Simulation summary

rev-vdW-DF2 predicts that an ordered monolayer of the amine C4H11N (R-NH2 → RNH2*, R = butyl) on pristine Ni(111) (surface density 5.5 molecules per nm², 2 in each cell) has a number of gauche torsions along the tails, Ng of 0 per cell, an average number of bonds formed with the substrate of 1 per molecule and an average N(molecule)–Ni(surface) bond distance of 2.06 angstrom.
rev-vdW-DF2 predicts that an ordered monolayer of the thiol C6H5F9S (R-SH → RS* + ½ H2, R = 1H,1H,2H,2H-perfluorohexyl) on pristine Ir(111) (surface density 3.14 molecules per nm², 2 in each cell) has a number of gauche torsions along the tails, Ng of 0 per cell, an average number of bonds formed with the substrate of 3 per molecule and an average S(molecule)–Ir(surface) bond distance of 2.55 angstrom.